HSE06 on r²SCAN geometries gives W_Ga-doped α-Ga2O3 (R-3c) at 3.12% Ga-site occupancy (1.3×10^21 cm^-3) (periodic array of neutral dopants, undoped r2SCAN lattice, site symmetry 3, no SOC) (remark: not checked against measurements) a fraction of the conduction band edge state on tungsten of 0.7 % and a conduction-band-edge spin splitting ΔEc (minority − majority) of 0.030 eV.

LAK on r²SCAN geometries predicts that heavily W-doped α-Ga2O3 (R-3c), [W] = 6.5×10²⁰ cm⁻³ (1.56% of Ga sites) (non-SOC calculation, ordered array of neutral impurities, host at its undoped r2SCAN lattice constants) (remark: not checked against measurements) has a fraction of the conduction band edge state on tungsten of 0.9 % and a conduction-band-edge spin splitting ΔEc (minority − majority) of 0.018 eV.

LAK on r²SCAN geometries gives W-substituted Zn2SnO4 (P4122) (6.25% Sn-site substitution, [W] = 7.7×10²⁰ cm⁻³) (non-SOC calculation, ordered array of neutral impurities, host at its undoped r2SCAN lattice constants) (remark: not checked against measurements; dopant states pin the Fermi level, so the carrier count is an estimate) a fraction of the conduction band edge state on tungsten of 1.0 % and a conduction-band-edge spin splitting ΔEc (minority − majority) of 0.008 eV.